DFT results

tetragonal Sr2Pt4Si2As (I-4m2) | DFT (r2SCAN) | unscreened Drude ħω_p: 2.87 eV | lowest principal unscreened plasma frequency: 1.88 eV | lowest plasmon excitation energy: 14.26 eV | localised surface plasmon Q factor (−ε1/ε2) for 633 nm light: 0.12 | solar absorptance of an opaque sample: 47 % | visible light transmittance of a 10 nm film: 35 %
Ca5Pd6Ag (Immm) | DFT (r2SCAN) | unscreened Drude ħω_p: 4.52 eV | lowest principal unscreened plasma frequency: 4.31 eV | lowest plasmon excitation energy: 9.54 eV | localised surface plasmon Q factor (−ε1/ε2) for 633 nm light: 0.81 | solar absorptance of an opaque sample: 34 % | visible light transmittance of a 10 nm film: 48 %
tetragonal Ta4Nb3Mn (P4/mmm) | DFT (r2SCAN) | unscreened Drude ħω_p: 6.75 eV | lowest principal unscreened plasma frequency: 4.58 eV | lowest plasmon excitation energy: 21.54 eV | localised surface plasmon Q factor (−ε1/ε2) for 633 nm light: 0.23 | solar absorptance of an opaque sample: 34 % | visible light transmittance of a 10 nm film: 22 %
hexagonal Ta4AuC3 (P6_3/mmc) | DFT (r2SCAN) | unscreened Drude ħω_p: 4.21 eV | lowest principal unscreened plasma frequency: 2.96 eV | lowest plasmon excitation energy: 20.49 eV | solar absorptance of an opaque sample: 40 % | visible light transmittance of a 10 nm film: 20 % | spectral width of the hyperbolic regime: 0.00 eV
BaCuGa6 (P4/mmm) | DFT (r2SCAN) | unscreened Drude ħω_p: 5.02 eV | lowest principal unscreened plasma frequency: 3.61 eV | lowest plasmon excitation energy: 12.55 eV | localised surface plasmon Q factor (−ε1/ε2) for 633 nm light: 0.12 | solar absorptance of an opaque sample: 35 % | visible light transmittance of a 10 nm film: 21 %
orthorhombic ZrTa3Ru4 (Pmmm) | DFT (r2SCAN) | unscreened Drude ħω_p: 4.53 eV | lowest principal unscreened plasma frequency: 3.87 eV | lowest plasmon excitation energy: 15.68 eV | solar absorptance of an opaque sample: 42 % | visible light transmittance of a 10 nm film: 21 % | spectral width of the hyperbolic regime: 0.00 eV
YScTe2 (P-3m1) | r2SCAN+rVV10 | unscreened Drude ħω_p: 3.23 eV | lowest principal unscreened plasma frequency: 2.90 eV | lowest plasmon excitation energy: 16.54 eV | localised surface plasmon Q factor (−ε1/ε2) for 633 nm light: 0.15 | solar absorptance of an opaque sample: 58 % | visible light transmittance of a 10 nm film: 64 %
tetragonal HfRh4Zn2Ge (P4/mmm) | DFT (r2SCAN) | unscreened Drude ħω_p: 3.31 eV | lowest principal unscreened plasma frequency: 3.09 eV | lowest plasmon excitation energy: 17.58 eV | solar absorptance of an opaque sample: 48 % | visible light transmittance of a 10 nm film: 19 % | spectral width of the hyperbolic regime: 0.00 eV
tetragonal CoRuIr2 (I4/mmm) | DFT (r2SCAN) | unscreened Drude ħω_p: 7.15 eV | lowest principal unscreened plasma frequency: 6.10 eV | localised surface plasmon Q factor (−ε1/ε2) for 633 nm light: 0.26 | solar absorptance of an opaque sample: 26 % | visible light transmittance of a 10 nm film: 7 % | spectral width of the hyperbolic regime: 0.00 eV
monoclinic PtAg2Au4 (C2/m) | DFT (r2SCAN) | unscreened Drude ħω_p: 6.40 eV | lowest principal unscreened plasma frequency: 4.86 eV | localised surface plasmon Q factor (−ε1/ε2) for 633 nm light: 0.73 | solar absorptance of an opaque sample: 30 % | visible light transmittance of a 10 nm film: 32 % | spectral width of the hyperbolic regime: 0.00 eV
tetragonal Hf4Mn (I4/m) | DFT (r2SCAN) | unscreened Drude ħω_p: 3.27 eV | lowest principal unscreened plasma frequency: 2.76 eV | lowest plasmon excitation energy: 17.58 eV | solar absorptance of an opaque sample: 44 % | visible light transmittance of a 10 nm film: 21 % | spectral width of the hyperbolic regime: 0.00 eV
tetragonal W2Ru5ZnB2 (P4/mbm) | DFT (r2SCAN) | unscreened Drude ħω_p: 3.84 eV | lowest principal unscreened plasma frequency: 1.77 eV | solar absorptance of an opaque sample: 42 % | visible light transmittance of a 10 nm film: 16 % | spectral width of the hyperbolic regime: 0.16 eV | avg. Im ε_inter for λ from 800 to 2500 nm: 30
hexagonal PuIr3B2 (P6/mmm) | DFT (r2SCAN) | unscreened Drude ħω_p: 3.43 eV | lowest principal unscreened plasma frequency: 3.35 eV | lowest plasmon excitation energy: 15.91 eV | solar absorptance of an opaque sample: 49 % | visible light transmittance of a 10 nm film: 27 % | spectral width of the hyperbolic regime: 0.00 eV
orthorhombic Sr3Ag9Al2 (Immm) | DFT (r2SCAN) | unscreened Drude ħω_p: 4.25 eV | lowest principal unscreened plasma frequency: 3.59 eV | lowest plasmon excitation energy: 8.18 eV | localised surface plasmon Q factor (−ε1/ε2) for 633 nm light: 1.1 | solar absorptance of an opaque sample: 25 % | visible light transmittance of a 10 nm film: 35 %
orthorhombic La3CuAg2 (Cmmm) | DFT (r2SCAN) | unscreened Drude ħω_p: 4.36 eV | lowest principal unscreened plasma frequency: 4.04 eV | lowest plasmon excitation energy: 10.89 eV | localised surface plasmon Q factor (−ε1/ε2) for 633 nm light: 0.29 | solar absorptance of an opaque sample: 40 % | visible light transmittance of a 10 nm film: 32 %
orthorhombic Ca3Au2Bi3 (Cmcm) | r2SCAN+rVV10 | unscreened Drude ħω_p: 2.78 eV | lowest principal unscreened plasma frequency: 2.72 eV | lowest plasmon excitation energy: 11.73 eV | solar absorptance of an opaque sample: 51 % | visible light transmittance of a 10 nm film: 23 % | spectral width of the hyperbolic regime: 0.00 eV
orthorhombic ErSi (erbium monosilicide) (Pnma) | DFT (r2SCAN) | unscreened Drude ħω_p: 3.77 eV | lowest principal unscreened plasma frequency: 2.47 eV | lowest plasmon excitation energy: 15.38 eV | solar absorptance of an opaque sample: 52 % | visible light transmittance of a 10 nm film: 29 % | spectral width of the hyperbolic regime: 0.21 eV
orthorhombic Ni4AlSi (Pmc2_1) | DFT (r2SCAN) | unscreened Drude ħω_p: 2.92 eV | lowest principal unscreened plasma frequency: 2.42 eV | lowest plasmon excitation energy: 19.58 eV | localised surface plasmon Q factor (−ε1/ε2) for 633 nm light: 0.36 | solar absorptance of an opaque sample: 39 % | visible light transmittance of a 10 nm film: 30 %
312 MAX phase Ti3SnC2 | DFT (r2SCAN) | unscreened Drude ħω_p: 4.00 eV | lowest principal unscreened plasma frequency: 3.46 eV | lowest plasmon excitation energy: 16.21 eV | solar absorptance of an opaque sample: 47 % | visible light transmittance of a 10 nm film: 25 % | spectral width of the hyperbolic regime: 0.00 eV
tetragonal Y2Pd9Zn (P4/mmm) | DFT (r2SCAN) | unscreened Drude ħω_p: 3.48 eV | lowest principal unscreened plasma frequency: 2.58 eV | lowest plasmon excitation energy: 9.51 eV | solar absorptance of an opaque sample: 45 % | visible light transmittance of a 10 nm film: 20 % | spectral width of the hyperbolic regime: 0.00 eV
rhombohedral K2CoBr6 (R-3m) | r2SCAN+U+rVV10 | unscreened Drude ħω_p: 1.64 eV | lowest plasmon excitation energy: 1.57 eV | spectral width of the transmission window above the plasmon: 0.00 eV | solar absorptance of an opaque sample: 73 % | visible light transmittance of a 10 nm film: 90 % | avg. Im ε_inter for λ from 800 to 2500 nm: 8.8
orthorhombic Y6MgAg5 (Immm) | DFT (r2SCAN) | unscreened Drude ħω_p: 3.68 eV | lowest principal unscreened plasma frequency: 3.49 eV | lowest plasmon excitation energy: 11.26 eV | localised surface plasmon Q factor (−ε1/ε2) for 633 nm light: 0.32 | solar absorptance of an opaque sample: 41 % | visible light transmittance of a 10 nm film: 45 %
hexagonal Mn4GaSiC2 (P-6m2) | DFT (r2SCAN) | unscreened Drude ħω_p: 2.82 eV | lowest principal unscreened plasma frequency: 2.22 eV | lowest plasmon excitation energy: 13.93 eV | solar absorptance of an opaque sample: 46 % | visible light transmittance of a 10 nm film: 18 % | spectral width of the hyperbolic regime: 0.00 eV
tetragonal Mg2IrCu (P4/mmm) | DFT (r2SCAN) | unscreened Drude ħω_p: 6.21 eV | lowest principal unscreened plasma frequency: 3.64 eV | lowest plasmon excitation energy: 14.92 eV | localised surface plasmon Q factor (−ε1/ε2) for 633 nm light: 0.35 | solar absorptance of an opaque sample: 33 % | visible light transmittance of a 10 nm film: 28 %
tetragonal FePd4Au3 (P4/mmm) | DFT (r2SCAN) | unscreened Drude ħω_p: 5.16 eV | lowest principal unscreened plasma frequency: 4.89 eV | localised surface plasmon Q factor (−ε1/ε2) for 633 nm light: 0.56 | solar absorptance of an opaque sample: 32 % | visible light transmittance of a 10 nm film: 22 % | spectral width of the hyperbolic regime: 0.00 eV
Pd2PtAg5 (Pbam) | DFT (r2SCAN) | unscreened Drude ħω_p: 5.14 eV | lowest principal unscreened plasma frequency: 4.74 eV | localised surface plasmon Q factor (−ε1/ε2) for 633 nm light: 0.51 | solar absorptance of an opaque sample: 34 % | visible light transmittance of a 10 nm film: 33 % | spectral width of the hyperbolic regime: 0.00 eV
WC-type chromium monocarbide (P-6m2) | DFT (r2SCAN) | unscreened Drude ħω_p: 3.87 eV | lowest principal unscreened plasma frequency: 3.65 eV | lowest plasmon excitation energy: 13.15 eV | onset of interband transitions: 0.33 eV | solar absorptance of an opaque sample: 43 % | visible light transmittance of a 10 nm film: 12 %
La2Pd4Ga5 (Fmmm) | DFT (r2SCAN) | unscreened Drude ħω_p: 3.82 eV | lowest principal unscreened plasma frequency: 2.62 eV | lowest plasmon excitation energy: 13.19 eV | localised surface plasmon Q factor (−ε1/ε2) for 633 nm light: 0.17 | solar absorptance of an opaque sample: 41 % | visible light transmittance of a 10 nm film: 30 %
rhombohedral CaYNi2 (R3m) | r2SCAN+rVV10 | unscreened Drude ħω_p: 3.19 eV | lowest principal unscreened plasma frequency: 2.96 eV | lowest plasmon excitation energy: 10.11 eV | localised surface plasmon Q factor (−ε1/ε2) for 633 nm light: 0.31 | solar absorptance of an opaque sample: 43 % | visible light transmittance of a 10 nm film: 35 %
hexagonal LaY3Se4 (P6_3/mmc) | r2SCAN+rVV10 | unscreened Drude ħω_p: 3.53 eV | lowest principal unscreened plasma frequency: 3.07 eV | lowest plasmon excitation energy: 2.54 eV | spectral width of the transmission window above the plasmon: 0.00 eV | localised surface plasmon Q factor (−ε1/ε2) for 633 nm light: 1.7 | solar absorptance of an opaque sample: 37 %
tetragonal ordered Mg0.75Zn0.25Al3 (P4/mmm) | DFT (r2SCAN) | unscreened Drude ħω_p: 9.13 eV | lowest principal unscreened plasma frequency: 8.64 eV | lowest plasmon excitation energy: 14.95 eV | localised surface plasmon Q factor (−ε1/ε2) for 633 nm light: 1.2 | solar absorptance of an opaque sample: 13 % | visible light transmittance of a 10 nm film: 8 %
orthorhombic Pt3Ge (Imma) | DFT (r2SCAN) | unscreened Drude ħω_p: 1.80 eV | lowest plasmon excitation energy: 21.37 eV | solar absorptance of an opaque sample: 42 % | visible light transmittance of a 10 nm film: 13 % | spectral width of the hyperbolic regime: 0.00 eV | avg. Im ε_inter for λ from 800 to 2500 nm: 34